{"compound": "Nb4VIr5 (110) surface", "space_group": "P4/mmm", "system": "4.0-Å-thick slab", "method": "r2SCAN+SOC", "work function [eV]": 4.4}
{"compound": "TaSn2S2Se4", "space_group": "C2/m", "system": "two-dimensional crystal, 1 monolayer", "method": "HSE06+D3(BJ)", "work function [eV]": 5.5}